Compound; Space group; System; Functional; Remark; Result; measured
ScGe2; Cmcm; Al substituting for Ge (next to 2 Ge and 6 Sc), 1 in 36; r2SCAN+SOC; -; average DOS within approximately ±0.4 eV of the Fermi level 0.386 states/eV per atom; -
In5PdY3; P31m; -; mBEEF; -; average DOS within approximately ±0.4 eV of the Fermi level 0.328 states/eV per atom; -
Mo2Nb6Ta(100); C2/m; 14.6 Å thick; HSE06; doubtful: it includes the strain energy of another functional's geometry; surface energy γ 3.01 J/m2; -
AgAlCd2S4(100); I-42m; 5.7 Å thick; LDA; -; ionization potential 6.12 eV; -
Au6Cu5(001); Immm; 17.8 Å thick; BEEF-vdW; doubtful: it includes the strain energy of another functional's geometry; surface energy γ 0.91 J/m2; -
Co4Ni8Pt; C2/m; -; PET-OMat-S (machine-learned potential); -; formation energy per atom -0.01 eV atom⁻¹; -
AlY6Zn5(010); Cmmm; 7.5 Å thick; HSE06; -; average DOS within approximately ±0.2 eV of the Fermi level 0.615 states/eV per atom; -
BiCd2O6Y; R3; V_Bi[0] defect, 40-atom simulation cell; PBEsol; -; "net magnetic moment of the simulation cell (spin only) 5 μ_B; largest single-site spin moment (m_max) 0.548 μ_B"; -
YMnGe; -; (001) film, about 14 Å thick (on the ordered crystal's own axes), with Mg for the outermost Y; HISS; doubtful; work function 3.47 eV; -
anatase titanium(IV) oxide; -; Pd_Ti defect, 25% Pd substitution; HISS; -; "theoretical largest energy gap near the Fermi level 3.627 eV; theoretical energy separation between the highest filled and lowest empty states 3.627 eV"; undoped TiO2 (anatase, I41/amd): band gap = 3.2 eV (bulk value)
Cs4O4Ru(001); I4/m; 8.8 Å thick; r2SCAN+D3(BJ)-ATM; not the ground state; largest single-site spin moment (m_max) 1.183 μ_B; -
TaTi8(110); I4/mmm; 12.2 Å thick; MACE-MPA-0 (machine-learned potential); -; surface energy γ 1.46 J/m2; -
Zr3AgZn2; P4/mmm; Nb substituting for Zr (13-fold site), 1 in 12; WC; -; average DOS within approximately ±0.4 eV of the Fermi level 0.890 states/eV per atom; -
Mo2Zn(10-10); P-3m1; 7.7 Å thick; LDA; -; average DOS within approximately ±0.2 eV of the Fermi level 0.910 states/eV per atom; -
HfInPd2; -; film with its surfaces parallel to the (110) planes, roughly 10 Å in thickness, outermost In sites occupied by Mg; HSE06; -; work function 4.11 eV; -
Hf2Se10Zr3; C2/m; 2D slab, 1-layer slab; r2SCAN+D3(BJ); -; cleavage energy 0.36 J/m2; -
CrF6Ge2; P-1; 2D slab, 1-layer slab; HISS; -; electron band mass 1.20 m_e; -
Ca6OSn2; P-3m1; -; HSE06; -; "theoretical largest energy gap near the Fermi level 0.403 eV; theoretical energy separation between the highest filled and lowest empty states 0.403 eV"; -
GaIn3Mg2O12Zn4; Pm; -; LDA; -; electron band mass 0.19 m_e; -
Pt3V; P63/mmc; -; AM05; -; "average DOS within approximately ±0.2 eV of the Fermi level 1.138 states/eV per atom; spin polarization near EF 14.36 %; largest single-site spin moment (m_max) 0.528 μ_B"; Pt3V (phase not stated): ordered moment = 1 μB (for V, 1.7 K, atomically ordered)
CoCr8; I4/mmm; -; PBEsol; -; atomic volume 11.1 A^3/atom; -
C15 Co2Y; -; Sr_Y defect, 6.25% Sr substitution; PBEsol; -; "a 7.074 angstrom; average distance from the dopant site to its 16 nearest neighbors 3.003 angstrom; per-atom volume change ΔV/V0 0.558 %"; -
BaI2O6; C2/c; Cs_Ba defect, site fraction 1/4; HSE06; doubtful: it includes the strain energy of another functional's geometry; ΔE_sub 6.47 eV; -
Ge4Si9Sn; R3m; Si_Ge[0] defect (next to 1 Si and 3 Sn), relative to the pure elements, supercell of 42 atoms; r2SCAN-L; doubtful: it includes the strain energy of another functional's geometry; formation energy 0.01 eV; -
Ba2S3Y; -; film with its surfaces parallel to the (10-10) planes, slab thickness of about 14 Å, indexed in the ordered cell, Ba atoms nearest the surface replaced with Sr; BLYP; -; average DOS within approximately ±0.2 eV of the Fermi level 0.317 states/eV per atom; -
AuLaSiZn2(010); Imm2; 12.7 Å thick; WC; doubtful: it includes the strain energy of another functional's geometry; surface energy γ 1.49 J/m2; -
AlInS2(010); Ima2; 13.5 Å thick; HISS; doubtful: it includes the strain energy of another functional's geometry; surface energy γ 0.42 J/m2; -
S2TeZn3; R3m; O_i[0] defect, 24-atom simulation cell; HSE06; -; "theoretical largest energy gap near the Fermi level 1.357 eV; theoretical energy separation between the highest filled and lowest empty states 1.357 eV"; -
C8Si7Ta; Cm; -; MS0; -; average DOS within approximately ±0.4 eV of the Fermi level 0.144 states/eV per atom; -
PPdSr; P63/mmc; -; HSE06; doubtful: it includes the strain energy of another functional's geometry; formation energy per atom -1.12 eV atom⁻¹; -
L12 GeNi3; -; -; rev-vdW-DF2; -; average DOS within approximately ±0.4 eV of the Fermi level 0.688 states/eV per atom; -
Ta2PdSe6; C2/m; neutral Ta vacancy, 27-atom cell; r2SCAN+rVV10; -; average DOS within approximately ±0.4 eV of the Fermi level 0.232 states/eV per atom; -